First-principles data

* CrCs2Cl4 (space group I4/mmm), (001) biaxial strain, ε = +1%: DFT (PBEsol) DOS(EF) 0.118 states/eV per atom, spin polarization near EF 100 %, maximum atom-resolved spin moment 3.631 μB, total energy per atom referenced to zero strain 0.676 meV per atom, average in-plane stress (tensile positive) 0.482 GPa
* ZnCuH3 (space group Pm-3m): DFT (LDA) DOS(EF) 0.239 states/eV per atom
* TaMoS2Se2 (space group P3m1), at 6 GPa: PBE+D3(BJ) DOS(EF) 0.523 states/eV per atom
* ZrTaSi2 (space group R-3m): WC DOS(EF) 0.623 states/eV per atom, Fermi velocity averaged over the Fermi surface 5.109 10⁵ m/s